grain boundary diffusion of Fe along the Σ5 (310)[001] symmetric tilt grain boundary in fcc Cu was studied in PBEsol (remark: the same calculation in r2SCAN missed its lab check), where its segregation energy relative to the most stable site in bulk Cu (negative = favourable) equals -0.11 eV. Within rev-vdW-DF2, the dissociation of adsorbed H2 into 2 H adatoms on Ir(111) with CH preadsorbed at 7.8 nm⁻² (slab area 1.03 × 10⁻¹⁴ cm² per cell) (remark: this method missed its lab check on clean surfaces' barriers; a stray imaginary mode, so a lower structure may lie near; the saddle is mainly another motion than the bond's breaking) is found to have an activation energy (Ea) relative to the adsorbed reactant state of 0.29 eV, an activation energy of the reverse reaction from the separately adsorbed products of 0.85 eV and an apparent activation barrier, referenced to the gas-phase reactant of 0.16 eV. P21/m AuAl(010) under a thin melt-quenched Al2O3 layer (layer of 50 atoms per nm², mean of 2 samples, 160 Å² surface cell, cell with β = 92°) was studied in LAK + Boltzmann transport (remark: the same calculation in r2SCAN missed its lab check on pure metals; a learned potential made the layer; a wider cell would probably scatter more), where its 1 - p (0 for a specular surface) equals 0.714, its direction-averaged (ρ − ρ_bulk)·d per surface of a thick film equals 14.56 μΩ cm nm, its thickness-normalised excess resistivity Δρ·d for one surface of a thick film, current in the [100] direction equals 18.97 μΩ cm nm and its added resistivity times thickness per surface of a thick film (current perpendicular to [100]) equals 10.14 μΩ cm nm. the ZrF3 + CH3F abstraction channel of the gas-phase ZrF4 + CH3 reaction was studied in transition-state theory with Eckart tunneling on ωB97M-V//ωB97X-D3(BJ) (remark: not checked against measurements), where its log10 per-collision reaction probability (HPL, 100 °C) equals -30.8, its log10 per-collision reaction probability (HPL, 200 °C) equals -25.0, its log10 per-collision reaction probability (HPL, 300 °C) equals -21.1 and its log10 per-collision reaction probability (HPL, 400 °C) equals -18.4. One H2O molecule in amorphous-phase Ta2O5 (one amorphous cell, at its Ta5O5 ring bottleneck, nearest atom 1.7 Å from the center in the gas-free matrix, minimum penetrant–matrix distance H–O 1.77 Å) was studied in r2SCAN+rVV10 (remark: not checked against measurements; a learned potential made the glass; for the intact gas, which may also react with the glass; a lower path may be missing), where its gas permeation barrier, taken as the maximum insertion energy along the easiest path through the glass with respect to the free gas equals 0.99 eV, its percolation barrier for diffusion through the glass, measured from the deepest site equals 2.22 eV and its ZPE correction to the activation energy of permeation equals 0.13 eV. The reaction O-Ru(EtCp)* + O3 → O-Ru(EtCpO3)* (oxidant's insertion; following O-H* + Ru(EtCp)(dmpd) → O-Ru(EtCp)* + Hdmpd; the grafted Ru is bonded to one O and one OH of the surface; dmpd = 2,4-dimethylpentadienyl) on α-cristobalite SiO2(101) with 4.9 single silanols per nm² (1.63 nm² cell) was studied in RPBE//r2SCAN+rVV10 (remark: not checked against measurements; its electronic state is in doubt; the surface has already gained unpaired spins), where its binding energy before reaction (negative if bound) equals -0.53 eV. Within PBEsol on HSE06 geometries, an O-on-As substitution in zinc-blende GaAs (charge 0, spin 1/2, about C3v symmetry, nucleus: As with 4 Ga at 2.45 to 2.46 Å, 6.21 Å from the atom with the most spin, mean of 3 alike) (remark: this charge is never the stable one) is found to have a quadrupole coupling constant e²qQ/h of ⁷⁵As of -3.40 MHz and a net spin within the atom's Voronoi cell of 0.017 electrons. a single Cu adatom on Co(0001) with Sn in a quarter of its top layer was studied in RPBE (remark: the added element's arrangement is assumed), where its minimum adatom–Co distance at the TS of the lowest-barrier hop equals 2.31 angstrom, its elevation above the unadsorbed surface's outermost atom at the activated state of the easiest hop equals 1.32 angstrom, its net atomic charge from Bader analysis at the saddle of the easiest hop equals 0.02 e and its magnitude of the adatom's Hirshfeld spin moment at the transition state of the lowest-barrier hop equals 0.04 μ_B. Within r2SCAN+rVV10, the ligand transfer F* + HCl → Cl* + HF, which hands Cl to a top Ga atom (originally bonded to 3 F and 2 O) on fluorinated β-Ga2O3(010) with 11.6 F/nm² (periodic surface cell, 1.37 nm² in area) (remark: this method missed its lab check on barriers; a higher saddle may lie on the way; the saddle covers only a later part of the step; the saddle may be that of another motion; the surface is metastable, as it has a lower form) is found to have an ETS − EIS of 0.10 eV, a TS energy relative to separated reactants of -0.74 eV and an overall activation energy with desorption included, taken as the largest climb from any state to a later one of 1.16 eV. Within scalar-relativistic r2SCAN, a pair of neutral W atoms in vacuum (lowest-energy electronic state found) is found to have an energy of the highest occupied orbital at an internuclear distance of 1 Å of -3.53 eV, an energy of the highest occupied orbital at an internuclear distance of 1.1 Å of -3.60 eV, an energy of the highest occupied orbital at an internuclear distance of 1.2 Å of -3.69 eV, an energy of the highest occupied orbital at an internuclear distance of 1.3 Å of -3.83 eV, an energy of the highest occupied orbital at an internuclear distance of 1.4 Å of -4.00 eV and an energy of the highest occupied orbital at an internuclear distance of 1.5 Å of -4.20 eV. rock-salt YTe (Fm-3m) (DFT-r2SCAN optimised crystal structure) was studied in LAK + Boltzmann transport with a constant mean free path (remark: the same calculation in r2SCAN missed its lab check; without dispersion, so weakly bound layers or chains may lie too far apart; the lattice has imaginary phonons at 295 K in one or more functionals), where its apparent Hall density at T = 295 K based on the magnitude of the average RH equals 2.15 ×10²² cm⁻³ and its Hall mobility per nm of mean free path at 295 K equals 2.39 cm²/(V s). Within HSE06 on r2SCAN+rVV10 geometries, a cubic-derived (Fm-3m) ZrO2 (100) film with 8 layers of metal ions and vacuum on both sides (both faces clean, not allowed to lower its symmetry) (remark: this method missed its lab check; keeps its phase only while its symmetry is held; the k-mesh can miss a band edge) is found to have a depth of the bulk valence band maximum below the average of the two surface vacuum levels of 8.66 eV. an W atom dissolved interstitially in amorphous TiN (relaxed from the largest voids, site-averaged) was studied in PBEsol on r2SCAN geometries (remark: not checked against measurements; a learned potential made the glass; the glass settled further at some sites), where its E_sol vs. bulk W equals 1.03 eV. H2S adsorbed at the bare (10-10) face of β-Si3N4 (intact molecule, surface coverage 0.76 nm^-2) was studied in r2SCAN+rVV10 (remark: not checked against measurements), where its ΔE_ads (negative means binding) equals -1.16 eV. a regular Ge-O bond near the interface of GeO2 on Ge(001) (1.4 Å into the amorphous GeO2 from interface 1, total charge 0, reaction: Ge-O + HF → Ge-F + H-O) was studied in r2SCAN (remark: one path at one site in one model; may include a change elsewhere in the stack; the bonds that change differ from those named; more than one step, with one saddle converged; the reactants have a lower arrangement; not checked against measurements), where its forward reaction barrier equals 0.46 eV. a freestanding (101)-oriented Hf0.5Zr0.5O2 thin film 8 cation layers thick, cut from the ferroelectric orthorhombic Pca2_1 phase (polar axis [001], Hf planes alternating with Zr planes, O → 2 F substitution at a coverage of 3 per 37 Å² on each surface) was studied in r2SCAN+rVV10 (remark: not checked against measurements), where its cation-plane spacing d(7–8), numbered inwards from the face at the positive end of the polarisation equals 1.714 angstrom.